First-principles data

Compound & Space group & Functional & Remark & Result \\
\hline
WSc$_{2}$N$_{4}$ & Fd$\bar{3}$m & r2SCAN & - & ΔH$_{f}$ -1.41 eV/atom \\
La$_{3}$NTe$_{3}$ & P$\bar{1}$ & r2SCAN+rVV10 & - & ΔH$_{f}$ -1.88 eV/atom \\
V$_{2}$Zr$_{3}$Si$_{3}$C (10$\bar{1}$0) & P6$_{3}$/mcm & r2SCAN & - & electron work function 4.91 eV \\
Ni$_{4}$ErP$_{2}$ & P4$_{2}$/mnm & r2SCAN & - & incompressibility 187 GPa \\
ordered BSe$_{0.4}$S$_{0.6}$ & R$\bar{3}$m & r2SCAN+rVV10 & - & V/N 14.7 Å3/atom \\
In$_{5}$Rh$_{3}$Te$_{2}$ (321) & I$\bar{4}$3m & PBEsol & - & surface energy 0.83 J/m2 \\
Sr2ScTaSi2O10 & P-1 & HSE06 & - & V/N 13.0 Å3/atom \\
Na$_{7}$O$_{6}$P (201) & Pna2$_{1}$ & r2SCAN & may be polar & surface energy 0.60 J/m2 \\